Calculations on a free-standing 1.77 nm thick (111) film of RuSi (Pm-3m) (21 atomic layers, both faces Si-terminated, 300 K, current along [10-1]) with PBEsol on rescaled r²SCAN geometries (remark: not checked against measurements) yield a ratio to the bulk's ballistic conductance per area of 1.07 and a ratio to the bulk's conductivity (at the same constant relaxation time) of 0.822.